First-principles data

Within r2SCAN meta-GGA, orthorhombic La3CuGa10 in Pmmm is found to have an electronic DOS at the Fermi energy of 0.31 per eV per atom.
triclinic AgTi2Te4 in P-1 was studied in r2SCAN+rVV10, where its mean Ag Bader volume equals 19.5 Å³, its mean Ti Bader volume equals 11.4 Å³ and its mean Te Bader volume equals 34.7 Å³.
Within r2SCAN meta-GGA, K2Al(SO4)F3 in Pbcn is found to have a mean K Bader volume of 19.6 Å³, a mean Al Bader volume of 3.1 Å³, a mean S Bader volume of 3.4 Å³, a mean O Bader volume of 16.2 Å³ and a mean F Bader volume of 14.6 Å³.
Within r2SCAN meta-GGA, cubic Cu2PdAl in F-43m is found to have a volume-normalised absorption cross-section of a small spherical particle in water over 400–700 nm of 40 μm²/μm³ and a volume-normalised absorption cross-section of a small spherical particle in water over 700–1350 nm of 0.69 μm²/μm³.